DFT results

Q: What does HSE06+D3(BJ) give for a two-dimensional crystal of Hf$_{3}$S$_{4}$Se$_{4}$V in Pm (layer number N = 1) (remark: doubtful)?
A: The calculated band gap is 0.20 eV.

Q: What does DFT (r2SCAN) give for BaCoO$_{8}$S$_{2}$ in C2/m?
A: The largest spin moment on one atom is 2.664 μB.

Task: estimate the DFT (PBEsol) result for a magnesium atom occupying a zirconium lattice site (MgZr) in SZr in P4/nmm (1 out of 16) (remark: doubtful).
Answer: substitution energy 0.98 eV

Task: estimate the hybrid DFT (HSE06) result for the Ag$_{2}$BrCl (010) surface in Fmm2 (d$_{slab}$ = 11.8 Å).
Answer: surface energy 0.07 J/m2

Task: estimate the HSE06+D3(BJ) result for MoNb$_{2}$S$_{8}$Ta in Cm.
Answer: density of states within about 0.4 eV of the Fermi level 0.401 states/eV per atom

Task: estimate the BEEF-vdW result for the AsGa$_{4}$InSb$_{4}$ (11-20) surface in R3m (d$_{slab}$ = 4.3 Å).
Answer: ionization energy 5.12 eV

Q: What does DFT (r2SCAN) give for a neutral silicon-on-platinum antisite (SiPt) (site 2 of 2) in GePt$_{2}$Si in P2$_{1}$/m (32-atom supercell)?
A: The mean outward shift of the defect site's first shell of neighbours is 0.019 Å and the largest shift of a host atom is 0.340 Å.

Q: What does DFT (r2SCAN) give for a titanium atom occupying a vanadium lattice site (Ti$_\text{V}$) in As$_{4}$Cd$_{2}$InV in I-4 (1 out of 4) (remark: doubtful: it includes the strain energy of another functional's geometry)?
A: The substitution energy is -0.69 eV.

Task: estimate the DFT (r2SCAN) result for C$_{4}$Hf$_{2}$MoNb in R3m.
Answer: energy of formation -0.73 eV/atom

Q: What does hybrid DFT (HSE06) give for the F$_{2}$IKO$_{2}$ (100) surface in Pca2$_{1}$ (d$_{slab}$ = 8.3 Å)?
A: The calculated band gap is 5.72 eV.

Q: What does SOGGA give for the neutral hydrogen interstitial (H$_\text{i}$) in CuSe$_{2}$Te$_{2}$ in P-1 (30-atom supercell)?
A: The density of states within about 0.4 eV of the Fermi level is 0.359 states/eV per atom.

Q: What does DFT (r2SCAN) give for a neutral iridium vacancy (VIr) in IrNbNi$_{4}$ in F-43m (24-atom supercell)?
A: The density of states within about 0.4 eV of the Fermi level is 0.998 states/eV per atom.

Task: estimate the SG4 result for a bromine atom occupying a selenium lattice site (BrSe) in S$_{5}$SeZr$_{3}$ in P1 (1 out of 4).
Answer: calculated widest gap near the Fermi level 0.848 eV and calculated gap between filled and empty levels 0.000 eV

Task: estimate the BEEF-vdW result for SiSn in P2$_{1}$ (remark: doubtful: it includes the strain energy of another functional's geometry).
Answer: energy of mixing from Si and Sn in the P43212 structure 138.2 meV/atom

Q: What does DFT (r2SCAN) give for Au$_{3}$In$_{4}$ in C2/m?
A: The lattice constant a is 7.596 Å, the lattice constant b is 4.454 Å and the lattice constant c is 9.807 Å.

Q: What does DFT (PBEsol) give for the Al$_{5}$NbTi$_{2}$ (100) surface in I4/mmm (d$_{slab}$ = 3.9 Å)?
A: The surface energy is 1.94 J/m2.